- barium ruthenium oxide BaRu2O4 (Pmmn): r²SCAN modulus of elasticity in shear 57 GPa, modulus of elasticity in tension 147 GPa
- gallium nitride GaN, temperature: 300, grain: 20: Boltzmann equation in r2SCAN orientation-averaged phonon thermal conductivity at room temperature from r²SCAN Boltzmann transport calculations 230.54 W/mK, lowest principal lattice thermal conductivity at room temperature from the phonon Boltzmann equation with r2SCAN force constants 229.74 W/mK, ratio of maximum to minimum directional lattice thermal conductivity at room temperature from the Boltzmann transport equation with the r2SCAN functional 1.01, mean relative phonon linewidth at room temperature (BTE, r2SCAN) 0.17 %, r2SCAN BTE coherent share of κ_lat at room temperature 0.02 %, r²SCAN κ_l,avg at room temperature and grain size d = 20 nm 21.1 W/mK; vs observed: thermal conductivity = 2.3 W/(cm K) (bulk)